First-principles data

According to optB86b-vdW, a bilayer of PtSSe (S-Pt-Se from the bottom) on GaS midway between AbbA BcA and AbbA CaB stacking (sites lettered from the bottom, anions in capitals, strained to a common lattice) (remark: not checked against measurements; sensitive to the choice of valence shells) has a total energy with respect to AbbA BcA stacking of 21.23 meV per unit cell and a distance from the top atomic plane of the lower layer to the bottom atomic plane of the upper layer of 3.081 Å.